zinc-blende gallium arsenide, substitutional Pt impurity at the Ga site (PtGa), charge 0, spin 3/2, about Td symmetry, nucleus: As with 4 Ga at 2.45 to 2.46 Å, 10.12 Å from the atom with the most spin, mean of 12 alike by r2SCAN on HSE06 geometries (remark: the ground state is unsure; the isotropic part lacks core polarization; in a test radical the isotropic part was over 25% off the all-electron value) -> isotropic hyperfine coupling to arsenic-75 4.81 MHz, ⁷⁵As dipolar hyperfine coupling A<sub>dip</sub> (A∥ = A<sub>iso</sub> + 2A_dip) 0.82 MHz
wurtzite GaN in P63mc, As on N's site next to Fe on Ga's site, charge 0, spin 5/2, about C3v symmetry, nucleus: As with 3 Ga at 2.27 Å and 1 Fe at 2.30 Å, part of the defect, 2.3 Å from the atom with the most spin by DD-PBE0 on HSE06 geometries (remark: the isotropic part lacks core polarization) -> isotropic hyperfine coupling to arsenic-75 70.2 MHz, ⁷⁵As dipolar hyperfine coupling A<sub>dip</sub> (A∥ = A<sub>iso</sub> + 2A_dip) 10.3 MHz
rutile GeO2 in P42/mnm, As on Ge's site next to As on Ge's site, charge +1, spin 1/2, about C2v symmetry, nucleus: As with 6 O at 1.88 to 2.01 Å, part of the defect and with the most spin by PBEsol on HSE06 geometries (remark: this charge is never the stable one; the isotropic part lacks core polarization; in a test radical the isotropic part was over 25% off the all-electron value) -> isotropic hyperfine coupling to arsenic-75 5938 MHz, ⁷⁵As dipolar hyperfine coupling A<sub>dip</sub> (A∥ = A<sub>iso</sub> + 2A_dip) 3.30 MHz